Crystal  Space group  Method  Density [g/cm³]  Energy above competing phases [meV/atom]  Cohesive energy [eV/atom]  States at Fermi level [per eV per atom]
NaSc2Se3  P-3m1  DFT-r2SCAN  4.40  4  4.62  0.31